Calculated properties

formula; symmetry; system; method; result
β-Ga2O3; C2/m; Au on Ga's site, charge -2, on the Ga site with 6 O at 1.94 to 2.07 Å, atom: Ga with 6 O at 1.87 to 2.06 Å, 3.1 Å from the defect; r2SCAN; "Bader charge of Ga (ground state) 2.01 e; change in the Bader charge of Ga (from the perfect crystal) 0.01 e"
single Ga atom on free-standing ML 1T-PtSe₂ with a top-bottom Se vacancy pair at the shortest possible separation; -; where it lands; r²SCAN+rVV10; "Bader charge of Ga 0.82 e; Hirshfeld moment of Ga 0.07 μB; net spin moment 1 μB; shortest Ga-Pt distance 2.36 Å"